With r²SCAN, we obtain for Ta6AlC4 (space group Cmcm) a plasma energy ħω_p (r2SCAN) of 3.13 eV, a 300 K resistivity of 8-nm-wide square nanowires calculated with the r²SCAN functional of 87.6 μΩ-cm, a ρph(77 K) from Ziman's formula with r2SCAN of 11.50 μΩ-cm, a Drude mean free time of electrons at room temperature from the r2SCAN functional of 6.6 fs, a phonon-limited TCR at room temperature of 0.399 % per K and a ratio of the largest to the smallest principal resistivity calculated with r2SCAN of 1.21.